Calculated properties

formula; space group; system; functional; remark; result
first transition state in the aqueous cleavage of the Si-O bond of Si(OH)3-OH by acid hydrolysis with H3O⁺; -; "4 further explicit waters, etchant at 1 mol/L, associative path; at this point: Si-O forms and H transfer"; ωB97M-V/SMD//B3LYP-D4; -; "WBI(Si–O_leaving) 0.52; intrinsic atomic orbital partial charge on the central silicon atom 1.90 e; leaving O atom charge (IAO) -0.76 e; Si-O Wiberg bond order (forming bond) 0.26"
germanium-doped TiO2 in the anatase (I41/amd) structure (Ge on 6.25% of Ti sites, 1.8×10²¹ Ge atoms per cm³); -; periodic array of neutral dopants, at the undoped r2SCAN lattice, no spin-orbit coupling; LAK on r²SCAN geometries; "not checked against measurements; other states lie between the host-like edges"; theoretical gap between occupied and unoccupied bands of the doped supercell at the sampled k-points 2.737 eV
magnesium oxide; Fm-3m; defect pair of a Ti-for-Mg substitution and a vacant Mg site, charge -2, spin 1, about C2v symmetry, nucleus: O with 6 Mg at 2.09 to 2.11 Å, 4.65 Å from the atom with the most spin, mean of 4 alike; r²SCAN on HSE06 geometries; in a test radical the isotropic part was over 25% off the all-electron value; "isotropic hyperfine parameter a for ¹⁷O -0.57 MHz; electron–nuclear dipolar coupling constant T for ¹⁷O (A∥ = A_iso + 2T) -0.14 MHz"
monoclinic HfO2; P21/c; S on O's site next to interstitial F, charge 0, spin 1/2, on the O site with 3 Hf at a mean 2.08 Å, about C1 symmetry, nucleus: Hf with 7 O at 2.10 to 2.25 Å and 1 S at 2.55 Å, 2.55 Å from the atom with the most spin; hybrid DFT (HSE06); "this charge is never the stable one; the isotropic part lacks core polarization"; "isotropic component of the ¹⁷⁷Hf hyperfine tensor -11.4 MHz; axial part (A∥ − A_iso)/2 of the ¹⁷⁷Hf hyperfine tensor 0.58 MHz"
gaseous CoH(iPr-amd); -; name: (N,N'-diisopropylacetamidinato)hydridocobalt; binary-encounter-Bethe (BEB) theory on G0W0 levels//ωB97X-D3(BJ); not checked against measurements; "electron-impact total ionization cross section (TICS) at 8 eV 0.0262 Å²; electron-impact total ionization cross section (TICS) at 10 eV 0.522 Å²; electron-impact total ionization cross section (TICS) at 12 eV 1.41 Å²; electron-impact total ionization cross section (TICS) at 15 eV 4.14 Å²; electron-impact total ionization cross section (TICS) at 20 eV 10.4 Å²; electron-impact total ionization cross section (TICS) at 30 eV 19.9 Å²"
reaction SiH4* → SiH3* + H* on Ru/Si-terminated CsCl-type RuSi(110) with 6.2 CO per nm² preadsorbed; -; 0.97 nm² cell; r²SCAN+rVV10//rev-vdW-DF2; "not checked against measurements; it may split as it lands"; ΔE of reaction with adsorbates at infinite separation -0.35 eV
amorphous La2Si2O7; -; reaction Si-O + HF → Si-F + H-O of one molecule with one Si-O bond, at one 1.66 Å bond picked as typical, with the attacked Si bonded to 4 O, and the leaving O to 2 Si at an angle of 118° to the bond; r²SCAN+rVV10; "a learned potential made the glass; other bonds change too; the attacked bond doesn't fully break"; ZPVE contribution to the reaction energy ΔEr (w.r.t. the gas-phase reactant and guest-free glass) 0.09 eV
aqueous cleavage of the In-O bond of In(OH)2(H2O)-OGa(OH)2(H2O) (a cluster model of an oxide of In, Ga, Zn or Sn, such as IGZO or ITO) by H2O2 (keeping its O-O bond); -; 3 further explicit waters, etchant at 1 mol/L, a path on which the metal first binds the new group; LC-ωPBE-D3(BJ)/SMD//B3LYP-D4; "this method missed its lab check; includes the metal's uptake of water; the metal may hold too few waters; forms with a further bridge, which can be much lower, were left out"; "G(reactant complex) − G(separated reactants) at 25 °C -40.5 kJ/mol; relative Gibbs energy of TS3 (In-O scission, 25 °C, separated reactants = 0) 3.6 kJ/mol"
Ir/Os(0001) (single adatom); -; -; RPBE; the same calculation in r2SCAN+rVV10 missed its lab check on metal adatoms; E_ads (vs. isolated atom, negative = bound) -5.834 eV
splitting of surface-bound SiHC(CH3)(NCH3)2 into surface-bound SiC(CH3)(NCH3)2 and one hydrogen adatom on the nickel/silicon-terminated (010) face of NiSi (b the shortest axis, c the longest); -; -; harmonic transition-state theory on rev-vdW-DF2; "this method missed its lab check on barriers; the surface itself rearranges"; "base-10 logarithm of the forward reaction rate constant in s⁻¹ at 200 °C 8.2; base-10 logarithm of the forward reaction rate constant in s⁻¹ at 300 °C 9.0; base-10 logarithm of the forward reaction rate constant in s⁻¹ at 400 °C 9.6"
h-boron nitride; P63/mmc; defect pair of a C-for-B substitution and a C-for-N substitution, at the measured lattice, charge +1, spin 1/2, about C2v symmetry, nucleus: B with 3 N at 1.43 to 1.48 Å, 3.78 Å from the atom with the most spin, mean of 2 alike; r²SCAN on HSE06 geometries; -; "boron-11 quadrupole coupling constant (QCC) 3.64 MHz; Voronoi spin population of the atom -0.003 electrons"
hydroxylated α-Al2O3(1-102), with 4.1 terminal OH and 4.1 bridging OH per nm², after adsorbing 6.6 HF per nm²; -; reaction HF(g) → HF(surface, split or whole), 1.22 nm² cell; rev-vdW-DF2//r²SCAN+rVV10; "not checked against measurements; a rebuilt layer, which a real surface needn't reach; the starting surface has a lower form"; "ΔEr averaged over coverage from 0 to this value -1.75 eV; interval-averaged reaction energy (coverage from 4.9/nm² to the current coverage) -1.02 eV"
supported W cluster (4 atoms) on clean TiO2(110) in the rutile structure; -; lowest heaped or upright form; r²SCAN+rVV10; depends on the slab's thickness; "shortest W-W distance in the cluster 2.34 Å; d_min(O_surf) 2.01 Å; cluster charge by Bader (QTAIM) partitioning 2.29 e; net spin magnetization of the cluster by Hirshfeld partitioning 0.0 μ_B; cluster–support adhesion energy, E_adh (gas-phase cluster fixed in the adsorbed geometry as reference, positive for binding) 9.44 eV"
ferroelectric LiNbO3; R3c; vanadium (V, which isn't a vacancy) on Nb's site; DD-RSH-CAM; -; "nearest-neighbour V–O distance, charge state +4 1.62 Å; off-center displacement of V (charge state +4) 0.71 Å; nearest-neighbour V–O distance, charge state +3 1.64 Å; off-center displacement of V (charge state +3) 0.51 Å; nearest-neighbour V–O distance, charge state +2 1.64 Å; off-center displacement of V (charge state +2) 0.39 Å"
hexagonal La2O3; P-3m1; Sn on La's site, net spin 0 μB at charge -1 and 1 μB at charge -2, in a metastable form at charge -1; HISS; "one charge is never the lowest (negative U); such values missed their lab check"; lattice relaxation energy in charge state -1, starting from the relaxed structure of charge state -2 2.03 eV
hydroxylated (101) face of α-cristobalite SiO2 with 4.9 OH nm⁻² present as single silanols; -; "band of the antisymmetric C-H stretch of CH3 bonded to N (the lower in wavenumber of 2 such; 5 modes per cell) at the reacting site after the step B-O-H* + Hf(NMe2)4 → B-O-Hf(NMe2)3* + HNMe2 (earlier: BCl3 binds at O-H and loses Cl as HCl, then H2O replaces the grafted group's Cl with OH, releasing HCl (twice)), 1.6 nm² cell"; r²SCAN+rVV10; "such values missed their lab check in r2SCAN+rVV10; the product may have lower forms"; "ν̃_harm of the band's lowest-wavenumber component 2959 cm-1; harmonic wave number of the uppermost mode in the band 3002 cm-1"
zinc-blende GaAs; F-43m; Ga on As's site next to O on As's site, charge 0, spin 1/2, about C1 symmetry, nucleus: As with 4 Ga at 2.45 to 2.50 Å, 4.04 Å from the atom with the most spin; hybrid DFT (HSE06); "the isotropic part lacks core polarization; in a test radical the isotropic part was over 25% off the all-electron value"; "⁷⁵As principal hyperfine coupling constant of smallest magnitude 46.2 MHz; principal HFCC A(⁷⁵As), intermediate in magnitude 48.2 MHz; largest-magnitude principal value of the ⁷⁵As hyperfine tensor 112 MHz"
SrTiO3(001) (tetragonal, SrO-terminated), bare before adsorption of 9.9 HBr per nm²; -; 1.21 nm² cell; r²SCAN+rVV10; "a lower structure may exist; a rebuilt layer, which a real surface needn't reach"; "average Bader charge of added Br bonded to 3 Sr, at least one of which lies more than 0.6 Å above it -0.79 e; mean length of the bonds from added Br to its Sr neighbours (3 bonded, one or more over 0.6 Å higher than the Br) 3.163 Å"
SiC; P63mc; interstitial N at the C core of the basal 90° Shockley partial, 4H polytype, Burgers vector 1/3⟨1-100⟩, line along ⟨11-20⟩, glide plane (0001), core structure: glide set, with the single-period reconstruction, one defect per 12.3 Å of line; HSE06 on r²SCAN geometries; "the same calculation in r2SCAN missed its lab check in Si; the core shifts or is rebuilt, so it depends on the defects' spacing"; "dislocation binding energy for a Fermi level 0.51 eV above the valence band maximum, positive if attractive 6.41 eV; dislocation binding energy for a Fermi level 2.61 eV above the valence band maximum, positive if attractive 5.15 eV"
amorphous mixed oxide of indium, gallium and zinc in the atomic proportions 2:1:2; -; In atom (bonded to 6 O at 2.13 to 2.25 Å), defect-free, quenched sample 7; DFT (r2SCAN); "such values missed their lab check, which had only other elements; a learned potential made the glass"; "¹¹⁵In nuclear quadrupole coupling constant (C_Q) 147 MHz; quadrupole asymmetry parameter η 0.68"
amorphous gallium zinc oxide with an atomic Ga:Zn ratio of 2:1; -; "O atom (bonded to 2 Ga and 1 Zn; to 2 Ga and 2 Zn without the defect; 2.90 Å from the defect) at an O vacancy (charge 0; the missing O was bonded to 2 Ga and 1 Zn; nearest metals Ga at 1.4 Å, Ga at 1.6 Å, Zn at 2.4 Å, Ga at 3.1 Å and Ga at 3.3 Å)"; LAK on r²SCAN geometries; "such values missed their lab check; a learned potential made the glass"; ¹⁷O quadrupole coupling constant (C_Q) 4.03 MHz
Si(100)-(2×1), with one H on each dimer atom; -; "band of the bend of CH bonded to two C (the 6th highest in wavenumber of 7 such; one mode per cell) at the reacting site after the step Si-H* + CoCp2 → Si-C5H5* + CoH(C5H5), 1.2 nm² cell"; DFT-PBEsol; "not checked against measurements; the product may have lower forms"; per-cell infrared absorption intensity for light polarized normal to the surface 44 km/mol
CuAu-I GaAlAs2; -; Ni interstitial defect, an ordered alloy, with the pure elements as reservoirs; r²SCAN with HSE06 band edges; "a lower state may be missing; not checked against measurements"; "defect formation energy with EF halfway between the VBM and CBM 1.46 eV; thermodynamically stable charge state at EF = E_VBM + Eg/2 0.00 e"
elementary step SiClF2* → SiF2* + Cl* on the Si-terminated (210) surface of HfSi (cell with b < c < a); -; -; optB88-vdW//rev-vdW-DF2; the same calculation in rev-vdW-DF2 missed its lab check; forward activation barrier from the adsorbed reactant 0.07 eV